Simulation summary

| Compound | Case | Theory | Remark | Result |
|---|---|---|---|---|
| aqueous-phase scission of the indium–arsenic bond in In(OH)₂(H₂O)-AsH₂ (a molecular model for InAs) by HF | no explicit water beyond the model, etchant concentration 1 mol·L⁻¹, initial binding of the new group at the metal | ωB97M-V/C-PCM//B3LYP-D4 | this method missed its lab check; includes the metal's uptake of water; the metal may hold too few waters | ΔG(separated reactants → reactant complex) at 25 °C -22.6 kJ mol⁻¹; ΔG‡(TS1) vs. separated reactants, 2 H transfers, 25 °C 89.5 kJ mol⁻¹; Gibbs energy of the first intermediate relative to the separated reactants, with the bond whole and no new group other than water on the metal, 25 °C 51.5 kJ mol⁻¹; free energy of the In–F bond-forming/H-transfer transition state TS2 at 25 °C relative to the reactants at infinite separation 73.7 kJ mol⁻¹; ΔG of the second intermediate vs. separated reactants (bond intact, new ligand other than H2O on the metal, 25 °C) 23.6 kJ mol⁻¹; Gibbs free energy of the product complex relative to the separated reactants at 25 °C 35.0 kJ mol⁻¹ |
| aqueous etch step in which OH⁻ breaks the Si-O bond of the SiH(CH₃)₂-OSiH₃ cluster (a model for a silylated oxide or low-k layer) | 3 added explicit waters, c(etchant) = 1 mol/L, along the associative path | LC-ωPBE-D3(BJ)/SMD//B3LYP-D4 | this method missed its lab check | ΔG(separated reactants → reactant complex) at 25 °C 40.0 kJ mol⁻¹; Gibbs free energy of the first transition state (Si-O bond formation) relative to the separated reactants at 25 °C 63.0 kJ mol⁻¹; Gibbs free energy of the intermediate (adduct) relative to the separated reactants at 25 °C 49.2 kJ mol⁻¹; free energy of the second transition state (Si–O bond breaking) relative to the isolated reactants at 25 °C 58.5 kJ mol⁻¹; Gibbs free energy of the product complex relative to the separated reactants at 25 °C 7.2 kJ mol⁻¹ |
| aqueous-phase hydrolysis of the Si-O linkage by water in the SiF₃-OSi(OH)₃ cluster representing SiO₂ | associative pathway in pure water, 2 extra explicit H2O | PBE0-D3(BJ)/SMD//B3LYP-D4 | this method missed its lab check | ΔG(separated reactants → reactant complex) at 25 °C 8.1 kJ mol⁻¹; Gibbs free energy of the first transition state (Si-O bond formation) relative to the separated reactants at 25 °C 20.4 kJ mol⁻¹; free energy of intermediate 1 (adduct) at 25 °C with respect to the separated reactants 2.7 kJ mol⁻¹; G(TS2) − G(separated reactants) for H transfer at 25 °C 8.0 kJ mol⁻¹; ΔG(IM2) relative to isolated reactants (adduct, T = 25 °C) 6.6 kJ mol⁻¹; Gibbs free energy of TS3 (H transfer) relative to the separated reactants at 25 °C 25.6 kJ mol⁻¹ |
| aqueous cleavage of the Si-H bond of Si(CH3)3-H (a cluster model of hydrogen-rich SiC or SiCO) by HF | 3 more waters included explicitly, 1 mol dm⁻³ etchant, proceeds directly with no adduct | LC-ωPBE-D3(BJ)/SMD//B3LYP-D4 | this method missed its lab check | ΔG(separated reactants → reactant complex) at 25 °C 24.6 kJ mol⁻¹; free energy change at 25 °C from the separate reactants to the transition state for Si-F bond making, Si-H bond breaking and 4 H transfers 131.3 kJ mol⁻¹; Gibbs free energy of the product complex relative to the separated reactants at 25 °C -71.9 kJ mol⁻¹ |
| the aqueous cleavage of the Si-O bond of Si(OH)3-OC2H5 (a cluster model of deposited SiO2) by water (helped by H3PO4) | 3 further explicit waters, etchant at 1 mol/L, associative path | LC-ωPBE-D3(BJ)/SMD//B3LYP-D4 | this method missed its lab check | ΔG(separated reactants → reactant complex) at 25 °C 21.8 kJ mol⁻¹; free energy of intermediate 1 (adduct) at 25 °C with respect to the separated reactants 67.4 kJ mol⁻¹; G(TS2) − G(separated reactants) for H transfer at 25 °C 64.2 kJ mol⁻¹; ΔG(IM2) relative to isolated reactants (adduct, T = 25 °C) 67.7 kJ mol⁻¹; Gibbs free energy of the product complex relative to the separated reactants at 25 °C 8.2 kJ mol⁻¹ |
| HBr-mediated splitting of the Al–O bond in the Al(OH)₂(H₂O)-OSi(OH)₃ cluster model of aluminum silicate in aqueous media | route starting with metal binding of the new group, in 1 M pre-associated etchant with 3 extra explicit solvent waters | ωB97M-V/C-PCM//B3LYP-D4 | this method missed its lab check; includes the metal's uptake of water; the metal may hold too few waters; forms with a further bridge, which can be much lower, were left out | ΔG(separated reactants → reactant complex) at 25 °C -53.7 kJ mol⁻¹ |
| breaking by OH⁻ in the presence of N(CH₃)₄⁺, in water, of the Si-Si bond of a corner SiF-Si on a ten-atom silicon cage capped with H (a (111)-face cluster model of silicon) | reactants plus 3 explicit H2O, preformed etchant complex conc. 1 M, associative mechanism | ωB97M-V/C-PCM//B3LYP-D4 | this method missed its lab check | ΔG(separated reactants → reactant complex) at 25 °C 36.9 kJ mol⁻¹; Gibbs free energy of the first transition state (Si-O bond formation) relative to the separated reactants at 25 °C 40.9 kJ mol⁻¹; Gibbs free energy of the intermediate (adduct) relative to the separated reactants at 25 °C -31.9 kJ mol⁻¹; Gibbs energy ΔG of the second TS (silicon–silicon bond cleavage and hydrogen transfer) relative to the separate reactants at 25 °C 1.3 kJ mol⁻¹; Gibbs free energy of the product complex relative to the separated reactants at 25 °C -102.9 kJ mol⁻¹ |
| aqueous-phase rupture of the Hf–N linkage in HfF₃-NHHf(OH)₃, a molecular model of surface-oxidised hafnium nitride, by HF together with H₃O⁺ | route starting with metal binding of the new group, in 1 M pre-associated etchant with 3 extra explicit solvent waters | ωB97M-V/C-PCM//B3LYP-D4 | this method missed its lab check; includes the metal's uptake of water; the metal may hold too few waters; forms with a further bridge, which can be much lower, were left out | ΔG(separated reactants → reactant complex) at 25 °C -265.2 kJ mol⁻¹; Gibbs free energy of the first transition state (Hf-F bond formation) relative to the separated reactants at 25 °C -239.4 kJ mol⁻¹; ΔG of the intermediate vs. separated reactants (bond intact, new ligand other than H2O on the metal, 25 °C) -313.7 kJ mol⁻¹; free energy of the second transition state (Hf–N bond breaking) relative to the isolated reactants at 25 °C -273.6 kJ mol⁻¹; Gibbs free energy of the product complex relative to the separated reactants at 25 °C -406.9 kJ mol⁻¹ |